DFT results

[one-shot HSE06 on r2SCAN+rVV10 orbitals and geometries] t-Hf₀.₅Zr₀.₅O₂ (001) slab in vacuum (P42/nmc, 4 cation layers), indexed on a 3.6 × 3.6 × 5.2 Å cell, Hf and Zr in alternate planes, with 2 H2O taken up on each face per 26 Å² cell (remark: the same calculation in r2SCAN+rVV10 missed its lab check; the bare film is only metastable; it may have no barrier to the lower form; only metastable): adsorption energy per H₂O relative to the bare film (negative if favorable) = -0.924 eV
[HSE06 on r2SCAN+rVV10 geometries] isolated slab with 6 metal-atom layers built from bulk ferroelectric Pca21 HfO₂ in the (011) orientation, polar axis c, with 1 × (OH⁻ added on the positive face and H⁺ added on the negative face) per 37 Å² cell (remark: not checked against measurements; the bare film is only metastable): reaction energy ΔE per +/− charge pair deposited on the surfaces of the adsorbate-free slab, with H₂O as reactant (negative if downhill) = -3.075 eV
[PBEsol on r2SCAN+rVV10 geometries] free-standing wz-AlN(0001) (bulk space group P6_3mc, thickness of 6 cation layers), 2×2 cell, with 3 × (Cl⁻ added on the positive face and H⁺ added on the negative face) per 33 Å² cell (remark: not checked against measurements; the bare film is only metastable): reaction energy ΔE per +/− charge pair deposited on the surfaces of the adsorbate-free slab, with HCl as reactant (negative if downhill) = -4.936 eV
[HSE06 on r2SCAN+rVV10 geometries] a free-standing (011) film of 8 cation layers cut from polar orthorhombic (Pca21) ZrO2, polar axis c, at -3% biaxial strain, with 1 × (OH⁻ added on the positive face and H⁺ added on the negative face) per 36 Å² cell (remark: not checked against measurements; the bare film is only metastable; it may have no barrier to the lower form; only metastable): reaction energy ΔE per +/− charge pair deposited on the surfaces of the adsorbate-free slab, with H₂O as reactant (negative if downhill) = -4.042 eV
[r2SCAN+rVV10] theta-Al₂O₃ (001) slab model (space group C2/m, 6 cation layers, no substrate), indexed on a 11.8 × 2.9 × 5.6 Å cell, 2×1 cell, with 3 H2O taken up on each face per 34 Å² cell (remark: this method missed its lab check): adsorption energy per H₂O relative to the bare film (negative if favorable) = -1.978 eV
[PBEsol on r2SCAN+rVV10 geometries] 4-cation-layer (10-10) free-standing slab of La₂O₃ in the hexagonal P-3m1 phase, indexed on a 3.9 × 3.9 × 6.1 Å cell, 2×1 cell, with 2 HF taken up on each face per 48 Å² cell (remark: not checked against measurements; the bare film is only metastable): adsorption energy per HF relative to the bare film (negative if favorable) = -2.763 eV